## Sn(NMe2)4 adsorbed on Ge(100)-(2×1), with one Cl on each dimer atom, molecularly adsorbed at 0.78 per nm²
r2SCAN+rVV10 results
remark: the gap nearly closes, so it's sensitive to the cell and method; at best metastable, as a reacted form is lower in r2SCAN+rVV10
shortest nonbonded distance from adsorbate N to surface Cl: 2.86 Å
largest change in Sn-N bond length on adsorption: 0.015 Å
largest change in C-H bond length on adsorption: 0.011 Å

## rutile SnO2 (space group No. 136), Cu_i center, in the energetically most favorable arrangement on its migration route
GGA-PBEsol results
remark: the supercell may bias an open shell's anisotropy; not checked against measurements
lowest principal value of the elastic dipole (positive if it expands the crystal) (charge +2, Fermi level at the valence band top): 6.3 eV
middle principal value of the elastic dipole (positive if it expands the crystal) (charge +2, Fermi level at the valence band top): 8.6 eV
highest principal value of the elastic dipole (positive if it expands the crystal) (charge +2, Fermi level at the valence band top): 13.2 eV

## Mo(110), with half a layer of O in threefold hollows (2×1), intact adsorbed NO, coverage 0.89 per nm²
r2SCAN on r2SCAN+rVV10 geometries results
remark: a bond of the surface opens
work function with the adsorbate: 5.44 eV

## HfF4 (100) surface, reaction Hf(acac)2* + F* + Hacac(g) → Hf(acac)3* + HF(g) at a top Hf atom (originally bonded to 6 F), surface area of 1.52 nm² per cell
ωB97M-V//r2SCAN+rVV10 results
remark: not checked against measurements; a state may be metastable
reaction energy of the ligand's uptake: 0.32 eV

## 4H-SiC (space group P63mc), B on Si's site next to interstitial H, 4H polytype, charge -1, spin 1/2, on the hexagonal site of Si, about C3v symmetry, nucleus: B with 3 C at 1.66 to 1.67 Å and 1 H at 1.71 Å, part of the defect and with the most spin
HSE06 hybrid DFT results
quadrupole coupling eQVzz/h of ¹¹B: 1.61 MHz
field-gradient asymmetry η: 0.00
net spin on the atom (in its Voronoi cell): 0.333 electrons
net s spin on the atom (in its PAW sphere): 0.018 electrons
net p spin on the atom (in its PAW sphere): 0.183 electrons

## [Fe(C3H4N2)(OH)(H2O)4]²⁺ in aqueous solution, octahedral, sextet, ligand bound by 1 ring N, protonated at ring N; ligand, in any protonation state: imidazole
B3LYP-D4/C-PCM with 12 explicit outer waters results
remark: a structure keeps a stray imaginary mode
mean bond length from Fe to the ligand's ring N: 2.093 Å
mean bond length from Fe to hydroxide: 1.863 Å
mean bond length from Fe to water: 2.122 Å
number of hydrogen bonds donated to the outer waters: 10
number of hydrogen bonds accepted from the outer waters: 3

## YNiAl3 (space group Pnma), r2SCAN structure, axes b < a < c
HSE06 hybrid DFT results
ballistic conductance per area (across the (001) plane): 0.227 ×10¹⁵ S/m²
ballistic conductance per area (across the (100) plane): 0.280 ×10¹⁵ S/m²
ballistic conductance per area (across the (010) plane): 0.593 ×10¹⁵ S/m²
ballistic conductance per area (across the (110) plane): 0.545 ×10¹⁵ S/m²
ballistic conductance per area (across the (101) plane): 0.273 ×10¹⁵ S/m²
ballistic conductance per area (across the (011) plane): 0.563 ×10¹⁵ S/m²

## extra hydrogen atom in an interstitial position near the (001) Si/SiO2 boundary (atomistic model 2), 0.4 Å on the Si side of interface 2, coordinated by 2 Si at charge +1 and by 1 Si at charge -1
TASK results
remark: one site in one model; shallow levels aren't counted; its depth differs with its charge
stable charge with the Fermi level at the VBM of Si: 1 e
stable charge with the Fermi level at the CBM of Si: -1 e